Compound	Case	Functional	Remark	min. Hf-O bond distance [Å]	Longest Hf–O bond length [Å]	Bond length between surface Hf and adsorbate F [Å]
hydroxylated m-HfO2(-111) surface with terminal OH, bridging OH and H2O coverages of 2.3, 2.3 and 2.3 nm⁻²	surface Hf atom (bonded to 6 O, and to F of the adsorbate; 1.8 Å below the adsorbate-free surface's top heavy atom; one of 2 alike) beside reacted XeF2 (split into Xe (with no bond to the surface) and 2 × F (on Hf)), coverage 0.76 per nm²	r2SCAN+rVV10	other products may be lower	2.11	2.22	2.01